DFT results

the reaction RuCl4* + Si* → RuCl3* + SiCl* on Ru(0001) by harmonic transition-state theory on rev-vdW-DF2 (remark: this method missed its lab check on barriers; close to its periodic image, so may depend on the cell's size) → log10 k_fwd (s⁻¹ per site, unit coverages) at 200 °C 4.0, log10 k_fwd (s⁻¹ per site, unit coverages) at 300 °C 5.7, log10 k_fwd (s⁻¹ per site, unit coverages) at 400 °C 6.9, log10 of the reverse reaction rate per site in s⁻¹ at unit coverages and 300 °C 6.5
the reaction BBr3* → BBr2* + Br* on Mo(110) by harmonic transition-state theory on rev-vdW-DF2 (remark: this method missed its lab check on barriers; the saddle is mainly another motion than the bond's breaking; a reactant or product has no intact minimum) → log10 of the forward rate coefficient in s⁻¹ at 200 °C 11.8, log10 of the forward rate coefficient in s⁻¹ at 300 °C 11.9, log10 of the forward rate coefficient in s⁻¹ at 400 °C 12.0, log10 of the probability of reaction per surface impingement from the gas at 300 °C 0.0